DFT results

* V₂Nb₂CN₃ (space group Cmmm): GGA-PBEsol formation energy from the elements -1.02 eV atom⁻¹
* Sr3EuSi8 (space group R32): r²SCAN formation energy from the elements -0.44 eV atom⁻¹
* Ge₃SO₆ (space group P2₁/m): DFT-LDA formation energy from the elements -1.39 eV atom⁻¹
* Co₃Hf₃GeSi₂ (space group P6̄): AM05 formation energy from the elements -0.83 eV atom⁻¹
* Sr2HfPbO6 (space group Amm2): MACE-MPA-0 (machine-learned potential) formation energy from the elements -2.64 eV atom⁻¹
* V₂GdGe₂ (space group I4/mmm): GGA-PBE formation energy from the elements -0.53 eV atom⁻¹
* Pb4Se3Te (space group Imm2): GGA-PBEsol formation energy from the elements -0.38 eV atom⁻¹
* SnTiTe₄ (space group P3m1): r²SCAN (remark: doubtful: it includes the strain energy of another functional's geometry) formation energy from the elements -0.44 eV atom⁻¹
* HgZnOS (space group P3m1): MACE-MPA-0 (machine-learned potential) formation energy from the elements -0.51 eV atom⁻¹
* NiCo₂Fe (space group P2/m): DFT-LDA (remark: doubtful: it includes the strain energy of another functional's geometry) formation energy from the elements 0.01 eV atom⁻¹
* CrYO₃ (space group R3c): revPBE (remark: doubtful: it includes the strain energy of another functional's geometry) formation energy from the elements -2.72 eV atom⁻¹
* AlInSc₂N₄ (space group P4/mmm): PET-OMat-S+D3(BJ) (machine-learned potential) formation energy from the elements -1.26 eV atom⁻¹